Computed values

CaCu2Zn4 (I4/mmm) / r²SCAN / modulus of the copper nuclear quadrupole coupling e²Qq/h: 12.4 MHz / highest-frequency Cu NQR line: 6.19 MHz / main component V$_{zz}$ of the EFG tensor at Zn: 2.34 ×10²¹ V/m² / Zn quadrupolar asymmetry parameter η$_{Q}$: 0.80 / modulus of the zinc nuclear quadrupole coupling e²Qq/h: 6.90 MHz / highest-frequency Zn NQR line: 1.89 MHz